Calculated properties

| Compound | Space group | System | Functional | Remark | Result |
|---|---|---|---|---|---|
| monoclinic HfO2 | - | substitutional chromium impurity at the hafnium site, μ_tot(q = 0) = 2 μB, μ_tot(q = -1) = 3 μB | HISS | such barriers missed their lab check, and real ones can be far lower | classical electron-capture energy barrier from the crossing of the configuration-coordinate curves, initial charge 0 2.19 eV |
| alpha-quartz SiO2 | - | missing silicon atom, net magnetization 1 μB (q = -1), 0 μB (q = -2), metastable geometry for q = -1 | DD-r²SCAN | one charge is never the lowest (negative U); such barriers missed their lab check, and real ones can be far lower | classical electron-capture energy barrier from the crossing of the configuration-coordinate curves, initial charge -1 1.93 eV; Marcus barrier height for electron trapping at the defect with charge -1 1.81 eV |
| c-Si | - | substitutional beryllium, μ_tot(q = -1) = 1 μB, μ_tot(q = -2) = 0 μB | DD-r²SCAN | such barriers missed their lab check, and real ones can be far lower | classical electron-capture energy barrier from the crossing of the configuration-coordinate curves, initial charge -1 0.37 eV |
| wurtzite GaN | P63mc | Si on N's site, net spin 1 μB at charge +4 and 0 μB at charge +3, in a metastable form at charge +4 | hybrid DFT (HSE06) | it has rearranged away from the named sites; one charge is never the lowest (negative U); the same atoms are lower as another defect; an unsure charge correction; from an extrapolated curve; such barriers missed their lab check, and real ones can be far lower | classical electron-capture energy barrier from the crossing of the configuration-coordinate curves, initial charge +4 1.57 eV |
| β-Si3N4 | P6_3/m, hexagonal | platinum at an interstitial site, μ_tot(q = 0) = 0 μB, μ_tot(q = -1) = 1 μB | DFT (r2SCAN) | one charge is never the lowest (negative U); such barriers missed their lab check, and real ones can be far lower | classical electron-capture energy barrier from the crossing of the configuration-coordinate curves, initial charge 0 0.08 eV; Marcus barrier height for electron trapping at the defect with charge 0 0.08 eV; classical h⁺ capture barrier (CCD curve crossing, q_initial = -1) 1.91 eV; ΔE_b for h⁺ capture (Marcus), initial charge state -1 1.32 eV |
| 4H-SiC | P63mc | Cd on Si's site, on the hexagonal site of Si, net spin 1 μB at charge -1 and 0 μB at charge -2 | DFT (r2SCAN) | such barriers missed their lab check, and real ones can be far lower | classical electron-capture energy barrier from the crossing of the configuration-coordinate curves, initial charge -1 1.04 eV; Marcus barrier height for electron trapping at the defect with charge -1 1.49 eV; ΔE_b for h⁺ capture (Marcus), initial charge state -2 0.82 eV |
| diamond-cubic Ge | - | substitutional tantalum, μ_tot(q = 0) = 1 μB, μ_tot(q = -1) = 2 μB | DD-r²SCAN | such barriers missed their lab check, and real ones can be far lower | classical electron-capture energy barrier from the crossing of the configuration-coordinate curves, initial charge 0 1.59 eV; Marcus barrier height for electron trapping at the defect with charge 0 1.57 eV; ΔE_b for h⁺ capture (Marcus), initial charge state -1 0.39 eV |
| InGaZnO4 | P2/m | vacancy of O next to a vacancy of O, with its cations ordered, on the O site with 3 In + 1 Zn neighbours at a mean 2.12 Å and the O site with 3 In + 1 Zn neighbours at a mean 2.12 Å, net spin 1 μB at charge +1 and 0 μB at charge 0, in a metastable form at charge 0 | hybrid DFT (HSE06) | one charge is never the lowest (negative U); such barriers missed their lab check, and real ones can be far lower | classical electron-capture energy barrier from the crossing of the configuration-coordinate curves, initial charge +1 0.26 eV; classical h⁺ capture barrier (CCD curve crossing, q_initial = 0) 1.18 eV |